Simulation summary

Formula & Symmetry & System & Functional & Remark & Result \\
\hline
VAsBr & Cmmm & - & PBEsol & - & volume 20.7 Å^3/atom \\
GeSi7C8 & R3m & -0.8% biaxial strain in the (0001) plane & r2SCAN & - & volume 10.4 Å^3/atom \\
ZrW2S6 & P-3m1 & - & PBE+rVV10L & - & density of states within about 0.2 eV of the Fermi energy 0.329 states/eV per atom \\
TaHfWC3 & Imm2 & - & PBE & - & volume 11.3 Å^3/atom \\
La3ScO6 & P3m1 & - & PBE & - & ΔEf -3.37 eV/atom \\
InGa3Al3As7 & Cm & on the lattice of InGa3Al3P7 & PBEsol & - & direction-averaged hole mass mh (harmonic mean) 0.208 m₀ \\
Ba2SnGeSe4 & - & sheet, on the lattice of Ba2SnGeS4 & GLLB-SC & doubtful: the gap is so narrow that the bands may be inverted & electron effective mass m* 0.18 m₀ \\
WMo3O12 & Pm & +0.75% uniaxial strain along [100] & rVV10 & - & electron effective mass m* 1.03 m₀ \\